{"compound": "YSc2O4", "space_group": "Cmcm", "system": "substitutional nitrogen on the oxygen site (next to 2 Sc and 2 Y), 1 in 24", "method": "SOGGA", "density of states within about 0.4 eV of the Fermi energy [states/eV per atom]": 0.180}
{"compound": "RuRhPt2Al4", "space_group": "P4mm", "method": "BLYP", "density of states within about 0.4 eV of the Fermi energy [states/eV per atom]": 0.293}
{"compound": "Mn2ZnC", "space_group": "P63/mmc", "system": "neutral Mn-on-Zn antisite, 32-atom cell", "method": "rMS-RPBEl", "density of states within about 0.4 eV of the Fermi energy [states/eV per atom]": 0.433, "spin polarization near the Fermi level [%]": -39.29, "total spin moment per cell [Bohr magnetons]": 42.07, "largest on-site spin moment [Bohr magnetons]": 3.841}
{"compound": "HfAu5", "space_group": "C2/m", "method": "BEEF-vdW", "density of states within about 0.4 eV of the Fermi energy [states/eV per atom]": 0.432}
{"compound": "UOs2Si2", "space_group": "Fmmm", "method": "DFT-PBEsol", "density of states within about 0.4 eV of the Fermi energy [states/eV per atom]": 1.208, "largest on-site spin moment [Bohr magnetons]": 1.395}
{"compound": "TiSnSe4", "space_group": "P-3m1", "system": "Sb substituting for Sn, 1 in 6", "method": "rVV10", "density of states within about 0.4 eV of the Fermi energy [states/eV per atom]": 0.405}
{"compound": "L12 Fe3Pt", "space_group": "Pm-3m", "method": "BEEF-vdW", "density of states within about 0.4 eV of the Fermi energy [states/eV per atom]": 1.091, "spin polarization near the Fermi level [%]": -60.98, "largest on-site spin moment [Bohr magnetons]": 2.763, "experiment": "ordered moment = 2.7 μB (Cu3Au type, for Fe, 4.2 K, atomically ordered)"}
{"compound": "CaYPd5Si2", "space_group": "P4/mmm", "system": "substitutional scandium on the yttrium site, 1 in 4", "method": "DFT-PBEsol", "density of states within about 0.4 eV of the Fermi energy [states/eV per atom]": 0.460}
{"compound": "Co5NiAgCu", "space_group": "P2", "method": "r2SCAN+rVV10", "density of states within about 0.4 eV of the Fermi energy [states/eV per atom]": 0.834, "spin polarization near the Fermi level [%]": -68.19, "largest on-site spin moment [Bohr magnetons]": 2.073}
{"compound": "NbW2S5Te", "system": "neutral tungsten-site vacancy (next to 4 S and 2 Te) in a sheet, 27-atom cell", "method": "HISS+SOC", "density of states within about 0.4 eV of the Fermi energy [states/eV per atom]": 0.242}
{"compound": "Ta8Nb2C7S", "space_group": "Cm", "system": "close pair", "method": "DFT-PBEsol", "density of states within about 0.4 eV of the Fermi energy [states/eV per atom]": 0.353, "binding energy E_b of the defect pair (negative for attraction) [eV]": -0.550}
{"compound": "Ni2In3", "space_group": "P-3m1", "system": "substitutional platinum on the nickel site, 1 in 12", "method": "SG4", "density of states within about 0.4 eV of the Fermi energy [states/eV per atom]": 0.344}
{"compound": "Ta4V3C7", "space_group": "R-3m", "system": "substitutional manganese on the vanadium site (site 2 of 2), 11.1% Mn", "method": "DFT-PBEsol", "density of states within about 0.4 eV of the Fermi energy [states/eV per atom]": 0.448, "spin polarization near the Fermi level [%]": 0.78, "total spin moment per cell [Bohr magnetons]": 2.064, "largest on-site spin moment [Bohr magnetons]": 1.855}
{"compound": "Ta2WMo2Si3", "space_group": "C2/c", "system": "Ti substituting for Ta, 1 in 8", "method": "optB88-vdW", "density of states within about 0.4 eV of the Fermi energy [states/eV per atom]": 0.516}
{"compound": "TiNi3", "space_group": "P63/mmc", "method": "DFT-r2SCAN", "density of states within about 0.4 eV of the Fermi energy [states/eV per atom]": 0.384}
{"compound": "ZrNbSn2Se8", "space_group": "Pm", "method": "DFT (LDA)", "density of states within about 0.4 eV of the Fermi energy [states/eV per atom]": 0.309}
{"compound": "Mg5Ag2Zn", "space_group": "Pbam", "system": "Li substituting for Zn, 1 in 4", "method": "DFT-PBEsol", "density of states within about 0.4 eV of the Fermi energy [states/eV per atom]": 0.297}
{"compound": "Hf5TiN5", "space_group": "C2/m", "system": "neutral N vacancy (site 1 of 3), 33-atom cell", "method": "BEEF-vdW", "density of states within about 0.4 eV of the Fermi energy [states/eV per atom]": 0.432}
{"compound": "TaCr2", "space_group": "I41/amd", "method": "DFT-r2SCAN", "density of states within about 0.4 eV of the Fermi energy [states/eV per atom]": 0.960}
{"compound": "FeZnSnO4", "space_group": "Imma", "system": "neutral iron-on-tin antisite, 28-atom cell", "method": "DFT-HSE06", "density of states within about 0.4 eV of the Fermi energy [states/eV per atom]": 0.023, "spin polarization near the Fermi level [%]": -97.65, "total spin moment per cell [Bohr magnetons]": 22, "largest on-site spin moment [Bohr magnetons]": 3.885}
{"compound": "Zr2MoB6", "space_group": "P6/mmm", "system": "neutral boron-site vacancy, 27-atom cell", "method": "optB86b-vdW", "density of states within about 0.4 eV of the Fermi energy [states/eV per atom]": 0.295}
{"compound": "Ru3Rh2CoAl6", "space_group": "Immm", "system": "neutral rhodium-site vacancy, 24-atom cell", "method": "MS0", "density of states within about 0.4 eV of the Fermi energy [states/eV per atom]": 0.310}
{"compound": "Ca4PdAu2Ag", "space_group": "R-3m", "system": "neutral Au vacancy, 32-atom cell", "method": "DFT-PBEsol", "density of states within about 0.4 eV of the Fermi energy [states/eV per atom]": 0.556}
{"compound": "Ni6Ga8Al", "space_group": "R-3", "system": "Ge substituting for Ga (6-fold site), 1 in 16", "method": "DFT-r2SCAN", "density of states within about 0.4 eV of the Fermi energy [states/eV per atom]": 0.262}